a free-standing (001) film of 6 cation layers cut from brookite (Pbca) TiO2 (indexed on a 9.2 × 5.4 × 5.1 Å cell, in-plane lattice relaxed, with areas as cut, bare) was studied in r2SCAN+rVV10 (remark: not checked against measurements), where its lower principal in-plane strain from the bulk's lattice (positive if tensile) equals 0.26 %, its higher principal in-plane strain from the bulk's lattice (positive if tensile) equals 0.87 % and its energy gained by relaxing the in-plane lattice equals 1.7 meV per cation. Within r2SCAN on r2SCAN+rVV10 geometries, intact adsorbed NH3 on clean (0001) face of Al2O3 in the alpha phase (θ = 0.73 nm⁻²) is found to have a shift of the vacuum level by the adsorbate (relative to the adsorbate-free surface) of -0.81 eV. A neutral As atom on Si's site in H-covered Si(001)-2×1, strained by +3.0% in its plane (2.51 nm² cell) was studied in r2SCAN+rVV10 (remark: this method missed its lab check), where its segregation energy from the ninth atomic layer to the sixth atomic layer (negative if favourable) equals -0.02 eV and its segregation energy from the ninth atomic layer to the top atomic layer, with that site's H gone to the gas as ½ H2 (negative if favourable) equals -0.63 eV. Within transition-state theory on optB88-vdW//r2SCAN+rVV10, (dimethylamino)trimethylsilane adsorbed on amorphous HfO2 surface bearing 6.7 OH groups per nm² (slab cell with a surface area of 1.19 nm²) (remark: not checked against measurements; one patch of a glass that a learned potential made) is found to have a Arrhenius activation energy of molecular desorption (250 °C) of 1.05 eV, a log10 of the rate constant of molecular desorption in s⁻¹ (150 °C) of 6.9, a log10 of the rate constant of molecular desorption in s⁻¹ (250 °C) of 9.3, a log10 of the rate constant of molecular desorption in s⁻¹ (350 °C) of 10.9 and a log10 of the rate constant of molecular desorption in s⁻¹ (450 °C) of 12.0. solid Ag(C8H23Si3)(C11H20N2) (C8H23Si3 has SMILES CC[Si-]([Si](C)(C)C)[Si](C)(C)C, C11H20N2 has SMILES CC(C)(C)n1[c-][n+](C(C)(C)C)cc1) (molecular crystal, space group P-1, 2 formula units per primitive cell) was studied in PBE0-D4//rev-vdW-DF2 (remark: the same calculation in rev-vdW-DF2 missed its lab check on differences between like compounds; melting and decomposition are ignored; this method overstates metal-organics' vapor pressures, on average over tenfold; a very soft mode may overstate the entropy and pressure), where its log10 of the vapor pressure in Pa (25 °C) equals -3.7, its log10 of the vapor pressure in Pa (125 °C) equals 2.2, its log10 of the vapor pressure in Pa (175 °C) equals 4.1, its log10 of the vapor pressure in Pa (225 °C) equals 5.6 and its sublimation temperature at a vapor pressure of 1 Torr equals 397 K. Within LAK on r2SCAN geometries, an O atom (bonded to 3 Ga; 3.05 Å from the defect) (the higher in coupling of 2 such) at an O vacancy (charge 0; the missing O was bonded to 3 Ga; nearest metals Ga at 1.5 Å, Ga at 1.6 Å, Ga at 2.3 Å, In at 3.1 Å and Ga at 3.4 Å) in amorphous InGaO_x (In/Ga = 1/5) (remark: such values missed their lab check; a learned potential made the glass) is found to have a quadrupole coupling C_Q of ¹⁷O of 7.02 MHz. the gas-phase dissociative ionization e⁻ + V(iPr)Cl3 → VCl3 + iPr⁺ + 2 e⁻ was studied in ωB97M-V//ωB97X-D3(BJ) (remark: not checked against measurements), where its thermochemical threshold energy at 0 K equals 8.78 eV. An N atom (in C12H31MoN4; bonded to C and Mo) of the adsorbed product of the step O-H* + Mo(NtBu)2(NMe2)2 → O-Mo(NtBu)(NHtBu)(NMe2)2* on hydroxylated α-cristobalite SiO2(101) (single silanols, 4.9 OH/nm²) (θ = 0.61 nm⁻²) was studied in r2SCAN on r2SCAN+rVV10 geometries (remark: the product may have lower forms), where its Bader charge of N (ground state) equals -1.06 e, its Bader charge of N (with the core hole, counting its charge) equals -1.03 e and its adsorbate's gain of Bader electrons with the core hole (which overstates the charge transfer) equals 0.18. Within LAK on r2SCAN geometries, the nearest metal to an H on metal at an O vacancy holding one H (charge +1) in amorphous InGaZnO4 of low density (5.24 g/cm³) (remark: such values missed their lab check; a learned potential made the glass; some sites aren't minima in HSE06; some sites include a lasting rearrangement of the glass) is found to have a size of the quadrupole coupling C_Q of ⁶⁷Zn (mean over 7 sites where that is Zn) of 19.5 MHz, a size of the quadrupole coupling C_Q of ⁶⁷Zn (lowest of 7 sites where that is Zn) of 12.9 MHz, a size of the quadrupole coupling C_Q of ⁶⁷Zn (highest of 7 sites where that is Zn) of 31.0 MHz, a scatter (1σ) of the size of the quadrupole coupling C_Q of ⁶⁷Zn (over 7 sites where that is Zn) of 6.0 MHz, a size of the quadrupole coupling C_Q of ⁷¹Ga (mean over 13 sites where that is Ga) of 15.4 MHz and a size of the quadrupole coupling C_Q of ⁷¹Ga (lowest of 13 sites where that is Ga) of 4.9 MHz. Within r²SCAN, monoclinic (P21/c) ZrO2 with Sr on 6.25% of the cation sites and compensating vacancies on 3.12% of the O sites (stress-free, one quasi-random Zr30Sr2O62 cell) (remark: not checked against measurements) is found to have a mean optical permittivity of 4.72. Within HSE, monoclinic (P21/c) ZrO2 with Y on 3.12% of the cation sites and V on 3.12% of the cation sites (stress-free, one quasi-random Zr30YVO64 cell) (remark: not checked against measurements) is found to have a shortest edge of the pseudocubic cell of 5.153 Å, a middle edge of the pseudocubic cell of 5.180 Å and a longest edge of the pseudocubic cell of 5.351 Å. Within optB88-vdW//rev-vdW-DF2, the reaction CH2CC* → CHCC* + H* on Al-terminated Al3Ta(110) (remark: not checked against measurements) is found to have a reaction energy (each species adsorbed separately) of -0.13 eV.